r2SCAN's bands fitted to HSE06's (with spin-orbit coupling) run on LuCuTe2 (P3m1), temperature: 900, bands: hse06, carriers: electrons, doping: 19 finished: band gap of the bands used, in HSE06 with spin-orbit coupling = 1.01 eV
r2SCAN+rVV10 run on 6H-GaAs, (11-20)-oriented surface finished: surface energy = 0.82 J/m² [experiment: GaAs (zinc-blende, F-43m): surface energy 0.86 J/m² ((110) face)]